First-principles data

Compound & Symmetry & System & Functional & Computed minimum direct band gap [eV] \\
\hline
In3Ga2AlP6 & #115 & using the In3Ga2AlAs6 cell parameters & DFT (LDA) & 0.441 \\
ZnGeO3 ilmenite & - & - & DFT-HSE06 & 4.632 \\
MgHgBeS3 & #44 & - & DFT-HSE06 & 2.570 \\
Ba2TlTaO6 & #225 & - & SCAN+rVV10 & 3.045 \\